DFT results

Formula & Symmetry & System & Method & Remark & Result & measured \\
\hline
Li$_4$NbO$_5$ & P1, No. 1 & - & r2SCAN & - & net moment 0.00 μB per atom & - \\
PdSi$_3$ & Cmc2$_1$, No. 36 & - & r2SCAN & - & energy of formation -0.20 eV per atom & - \\
BeBH$_4$ & C2/m, No. 12 & - & r2SCAN & the crystal is unstable & mean energy to give off all its H2 0.07 eV per molecule & - \\
FeInO3 & Pna21 & - & r2SCAN & - & net moment 0.00 μB per atom & - \\
SrFeN & Cmcm, No. 63 & - & r2SCAN & - & largest altermagnetic splitting 0.20 eV; mean altermagnetic splitting 0.048 eV; lead of the best altermagnetic order over the best other -0.2 meV per magnetic atom & - \\
Y$_2$IrO$_5$ & C2/m, No. 12 & - & r2SCAN & the magnetic order is undecided & net moment 0.12 μB per atom & - \\
orthorhombic CaVO3 & Pnma & - & r2SCAN & - & volume 10.7 Å³ per atom & - \\
LaPdGe & Pnma, No. 62 & - & the RPA on formation and cohesion (on r2SCAN's orbitals) & - & formation energy by the RPA -0.91 eV per atom & - \\
Ca$_2$Au$_2$O$_3$ & Cmme, No. 67 & - & r2SCAN & - & volume 16.3 Å³ per atom & - \\
KSrBe$_2$(BO$_3$)$_2$F & P6$_3$/m, No. 176 & - & r2SCAN & - & density 3.14 g/cm³; energy above competing phases 4 meV/atom; cohesive energy 6.07 eV/atom & - \\
KGaH4 & Pnma & - & r2SCAN & - & net moment 0.00 μB per atom & - \\
orthorhombic CrB & - & - & derived from the RPA on formation and cohesion (on r2SCAN's orbitals) & - & heat of formation per weight by the RPA 1.474 kJ/g & - \\
VO$_2$F & Cc, No. 9 & - & HSE06 & - & calculated least direct gap 2.94 eV & - \\
SrPtF6 & R-3m & - & r2SCAN & - & calculated band gap 3.10 eV & - \\
B$_2$Te$_3$S$_6$ & R-3c, No. 167 & - & r2SCAN & - & net moment 0.00 μB per atom & - \\
Ca$_5$CAs$_2$ & P-62m, No. 189 & - & r2SCAN & - & net moment 0.03 μB per atom & - \\
Ca$_2$CuO$_3$ & Immm, No. 71 & - & r2SCAN+U & - & gain of a spin spiral over the lowest collinear order 0.0 meV per magnetic atom; share of a twist's cost that competing couplings take away 25 %; angle from collinear of the spiral's nearest spins that turn 0.00 °; twist of the spin spiral 0 ° per nm & - \\
ZrNb$_2$O$_5$ & P2$_1$/c, No. 14 & - & r2SCAN+rVV10 & - & net moment 0.00 μB per atom & - \\
Sr$_6$Ge & Pm, No. 6 & - & r2SCAN & - & volume 46.9 Å³ per atom & - \\
Rb$_7$InGe$_8$Te$_{12}$ & R3, No. 146 & - & HSE06 & - & calculated band gap 1.90 eV & - \\
Zn7Be5Si6O24 & P1 & - & G0W0 with the Bethe-Salpeter equation (from r2SCAN) & - & calculated optical gap by G0W0 and the Bethe-Salpeter equation 6.39 eV; energy of the lowest direct exciton by G0W0 and the Bethe-Salpeter equation 6.39 eV; calculated binding energy of the exciton that the optical gap counts 0.68 eV & - \\
Ba3SiO & Pnma & - & r2SCAN+rVV10 & - & density 4.99 g/cm³; energy above competing phases -32 meV/atom; cohesive energy 4.32 eV/atom & - \\
Li$_3$NiMnAlMo$_2$O$_8$ & C222, No. 21 & - & r2SCAN+U & - & shear modulus 92 GPa; Young's modulus 230 GPa & - \\
BiSc$_3$Te$_6$ & C2/m, No. 12 & - & r2SCAN+rVV10 & - & volume 31.4 Å³ per atom & - \\
Ag$_2$AlSn$_3$Ge$_3$ & Pmma, No. 51 & - & r2SCAN & - & volume 24.7 Å³ per atom & - \\
Fe$_9$Sn & Cmmm, No. 65 & - & r2SCAN & - & net moment 2.36 μB per atom & - \\
SiO & C2 & - & r2SCAN & - & energy of formation -2.21 eV per atom & SiO (amorphous): formation enthalpy = -445.6 kJ/mol (298 K, recalculated from heats of solution; sublimed and condensed at 900 C, HF solution calorimetry) \\
Mg7Ni2Mn7O16 & P-42m & - & r2SCAN+U & - & shear modulus 96 GPa; Young's modulus 241 GPa & - \\
ZnGaAlAs$_2$Se & Pmn2$_1$, No. 31 & - & HSE06, with r2SCAN's spin-orbit correction & - & calculated band gap in the cell 1.83 eV & - \\
Ba$_6$Ni$_3$Sc$_2$IrO$_{18}$ & R-3m, No. 166 & (10-11)-oriented surface & r2SCAN+U & may be polar & surface energy 1.11 J/m² & - \\
BeF$_2$ & Pbcm, No. 57 & - & rev-vdW-DF2 & - & density 2.43 g/cm³ & BeF2 (amorphous): density = 1.986 g/cm³ (298 K) \\
Mn2Ni3Ga & P63/mmc & - & r2SCAN & - & net moment 0.00 μB per atom & - \\